DFT results

RPA@r2SCAN gives Hf3ZrB4 [Cm] an energy of mixing from HfB and ZrB in the Cmcm structure of -0.680 meV/atom.